{"compound": "NaEuPO4", "space_group": "#63", "method": "r2SCAN+U", "Curie temperature [K]": 3.5, "mean-field transition temperature T_MF [K]": 11, "Θ_CW [K]": 11, "energy span of the magnon dispersion [meV]": 1.7, "spin-wave stiffness constant D [meV Å²]": 0.84, "exchange stiffness parameter [pJ/m]": 0.02}
{"compound": "CuInTe2", "space_group": "#31", "method": "r2SCAN+rVV10", "rms displacement u_rms of Cu along [100] at T = 298 K [Å]": 0.132, "rms displacement of Cu along the b axis at 298 K [Å]": 0.145, "rms displacement of Cu along c at 298 K [Å]": 0.141, "rms displacement u_rms of In along [100] at T = 298 K [Å]": 0.136, "rms displacement of In along the b axis at 298 K [Å]": 0.124, "rms displacement of In along c at 298 K [Å]": 0.133}
{"compound": "La4FeSb2S10", "space_group": "#57", "method": "r2SCAN shifted to the HSE06 gap", "α at 589 nm (direct transitions only) [per μm]": 9.3}
{"compound": "Ca2Ir2O7", "space_group": "Fd-3m", "method": "r2SCAN", "principal EFG component V_zz at the Ir site [×10²¹ V/m²]": -20.5, "EFG asymmetry parameter η at the Ir site": 0.00}
{"compound": "RhPt2Zn8", "space_group": "#71", "method": "r2SCAN", "EFG asymmetry parameter η at the Rh site": 0.00, "principal EFG component V_zz at the Pt site [×10²¹ V/m²]": 13.9, "EFG asymmetry parameter η at the Pt site": 0.13}
{"compound": "Sc3Au2Zn9", "space_group": "#71", "method": "r2SCAN", "principal EFG component V_zz at the Au site [×10²¹ V/m²]": -2.48, "EFG asymmetry parameter η at the Au site": 0.43, "magnitude of the Au quadrupole coupling constant [MHz]": 32.8, "Au NQR frequency ν_NQR (highest line) [MHz]": 16.9}
{"compound": "Tb3WO6(BO3)", "space_group": "#173", "system": "interstitial W (W_i), growth conditions giving the lowest defect formation energy", "method": "r2SCAN with HSE06 band edges", "remark": "further charges may be stable", "formation energy at the VBM for charge state 0 [eV]": 6.34}
{"compound": "MnPdPt2", "space_group": "P4/mmm", "method": "r2SCAN", "magnitude of the Pd quadrupole coupling constant [MHz]": 20.0, "Pd NQR frequency ν_NQR (highest line) [MHz]": 6.00, "principal EFG component V_zz at the Pt site [×10²¹ V/m²]": -2.76, "EFG asymmetry parameter η at the Pt site": 0.40}
{"compound": "Ga2CrTe4", "space_group": "#164", "method": "r2SCAN + spin-orbit coupling", "magnetic anisotropy field H_K [T]": 8.4}
{"compound": "K2Ir3O9", "space_group": "I23", "method": "r2SCAN", "principal EFG component V_zz at the Ir site [×10²¹ V/m²]": -20.7, "EFG asymmetry parameter η at the Ir site": 0.64}
{"compound": "Y7AuS5", "space_group": "#63", "system": "197Au Mössbauer spectrum", "method": "r2SCAN", "electric quadrupole splitting at the gold nucleus [mm/s]": -2.33, "principal EFG component V_zz at the Au site [×10²¹ V/m²]": -19.9, "EFG asymmetry parameter η at the Au site": 0.82}
{"compound": "B-Ta2O5", "space_group": "#15", "system": "substitutional Ge on the Ta site (Ge_Ta)", "method": "DD-RSH-CAM", "remark": "further charges may be stable", "E(+1/0) - E_VBM [eV]": 1.69, "E_CBM - E(+1/0) [eV]": 4.02, "E(0/-1) - E_VBM [eV]": 2.06, "E_CBM - E(0/-1) [eV]": 3.64}
{"compound": "LaAsTe", "space_group": "#62", "method": "r2SCAN + spin-orbit coupling", "remark": "The undoped crystal's own electrons and holes change the coefficient by 10 μV/K or more up to 10¹⁸ per cm³ at 300 K, up to 10¹⁹ at 600 K and up to 10²⁰ at 900 K, and the second set's often at heavier doping and lower temperature too. Those values hang on the gap, and on giving electrons and holes the same relaxation time. r2SCAN usually makes a gap too narrow. HSE06 gives these bands a gap of 0.39 eV", "intrinsic a-axis thermopower at 300 K [μV/K]": 32}
{"compound": "C12H14MnN4O14", "space_group": "#2", "method": "r2SCAN + spin-orbit coupling", "local orbital moment on Mn with [0.16 −0.71 1] as the spin quantisation axis [μ_B]": -0.005, "local orbital moment on Mn with [0.01 1 0.27] as the spin quantisation axis [μ_B]": -0.002}
{"compound": "Ba4RhPt", "space_group": "#14", "method": "r2SCAN", "Ba–Rh nearest-neighbor distance [Å]": 3.06, "Ba–Pt nearest-neighbor distance [Å]": 3.13}
{"compound": "AgZnAlF6", "space_group": "#163", "system": "substitutional In on the Zn site (In_Zn)", "method": "r2SCAN with HSE06 band edges", "remark": "further charges may be stable", "classical barrier height E_b for nonradiative h⁺ capture at q = -1 [eV]": 0.47}
{"compound": "RhAuBi4", "space_group": "#15", "system": "197Au Mössbauer spectrum", "method": "r2SCAN+rVV10", "electric quadrupole splitting at the gold nucleus [mm/s]": -1.92, "principal EFG component V_zz at the Au site [×10²¹ V/m²]": -16.2, "EFG asymmetry parameter η at the Au site": 0.88}
{"compound": "TaN(11-20) (P-62m) on top of tetragonal MnO2(100)", "method": "r2SCAN+rVV10", "dipole potential step across the interface [eV]": -1.89}
{"compound": "Ti2InC", "space_group": "#194", "method": "HSE06 + spin-orbit coupling", "Seebeck coefficient S (undoped, DOS scattering, 300 K) [μV/K]": 8, "Seebeck coefficient S (undoped, DOS scattering, 600 K) [μV/K]": 12}
{"compound": "V2FeAl", "space_group": "#139", "method": "r2SCAN", "Θ_CW [K]": -19}
{"compound": "PdS2/ZrSe2 van der Waals heterostructure", "method": "r2SCAN+rVV10 with HSE06 band edges", "remark": "this method failed a lab check: barrier for holes", "valence band offset ΔE_v (positive if lower in PdS2) [eV]": 0.231}
{"compound": "amorphous 42.9Ta2O5-25.9Bi2O3-21.4GeO2-9.8La2O3 (mol%)", "method": "r2SCAN+U with HSE06's shift", "remark": "a learned potential made the glass", "calculated optical band gap (Tauc) [eV]": 4.373, "index of refraction at 633 nm": 2.152}
{"compound": "LiF", "method": "SCAN", "longitudinal sound speed [km s⁻¹]": 7.59, "transverse sound velocity [km s⁻¹]": 4.63, "Debye temperature (Θ_D) [K]": 764, "measured": "longitudinal speed of sound 7.154 km/s (rock salt, 298 K, adiabatic, Hill average from single-crystal constants, ultrasonic pulse), transverse speed of sound 4.308 km/s (rock salt, 298 K, adiabatic, Hill average from single-crystal constants, ultrasonic pulse), Debye temperature 732 K (measured at about half the Debye temperature)"}
{"compound": "Ni15PtZn4", "space_group": "P4/mmm", "method": "r2SCAN + spin-orbit coupling", "magnetic anisotropy constant K [MJ/m³]": 0.21, "MAE [meV per magnetic atom]": 0.020}